Compound	Space group	System	Method	Remark	Heat of formation [eV per atom]	observed
TaNbRu$_2$	P4/mmm	-	DFT (r2SCAN)	-	-0.31	-
ZrSn$_3$S$_8$	R$\bar{3}$m	-	PET-OMAD-S+D3(BJ) (machine-learned potential)	-	-0.81	-
TaNbN2	Pmm2	Pmm2 order with 33% unlike pairs	PET-MAD-S 1.6 (machine-learned potential)	-	-1.36	-
NbMoSi$_4$	Cmmm	-	DFT-PBE	-	-0.47	-
CsNiGaF6	Imma	-	PBE+U	-	-2.84	-
Ge5Si	P2/m	-	SevenNet-l3i5 (machine-learned potential)	-	0.00	-
WReTe4	Cm	-	DFT (LDA)	doubtful: it includes the strain energy of another functional's geometry	0.09	-
ZrSSe	-	atomically thin sheet	DFT-PBE	-	-1.48	-
La$_3$Rh$_2$	R$\bar{3}$	-	BLYP	-	-0.76	-
Ba$_2$SrSnH$_8$	P4mm	-	PBE+D3	doubtful: it includes the strain energy of another functional's geometry	-0.33	-
niobium disilicide	Fm$\bar{3}$m	-	MACE-MPA-0 (machine-learned potential)	-	0.34	NbSi2 (P6222): formation enthalpy -32.1 kcal/mol (298 K)
TlGaSeTe	R3m	-	r²SCAN+D3(BJ)	doubtful: it includes the strain energy of another functional's geometry	-0.34	-
HgCdSeTe	R3m	-	DFT-PBE	-	-0.36	-
Mg3Sb2	Pn-3m	-	rSCAN	doubtful: it includes the strain energy of another functional's geometry	-0.40	Mg3Sb2 (P-3m1): formation enthalpy -68 kcal/mol
wurtzite silicon carbide	-	-	revTPSS	-	-0.36	SiC (phase not stated): formation enthalpy -65 kJ/mol (298 K)
WTiAl$_{10}$	P312	-	DFT-PBE	-	-0.17	-